DFT results

HfGeO4 in Cmmm
functional: GW (G0W0 from PBEsol)
theoretical band gap: 3.19 eV

ZrSi3C4 in R3m
functional: GGA-PBEsol
theoretical band gap: 0.00 eV

SnPbGe2Se4 in Pm
functional: HSE03
theoretical Eg (direct): 0.960 eV

T′-La2CuO4 in I4/mmm
functional: MACE-MPA-0 (machine-learned potential)
formation energy per atom: -2.80 eV/atom